Simulation summary

| Compound | Space group | Method | Long-time d-shell moment in the paramagnet (maximum over sites) [μ_B] | Largest unscreened (instantaneous) d-shell local moment [μ_B] |
|---|---|---|---|---|
| IrCo11 | P-6m2 | PBEsol+DMFT | 0.735 | 1.612 |